First-principles data

ZnGa12As2Se13 (No. 8) by r2SCAN → bulk modulus 30 GPa
Ti4NbC3N2 (No. 71) by r2SCAN → density 5.72 g/cm³, energy above competing phases 8 meV/atom, cohesive energy 7.08 eV/atom, states at Fermi level 0.35 per eV per atom
Be9Sb2SiTe8 (No. 115) by r2SCAN+rVV10 → bulk modulus 61 GPa
MoO(SO4) (No. 2) by r2SCAN+U → density 3.93 g/cm³, energy above competing phases -78 meV/atom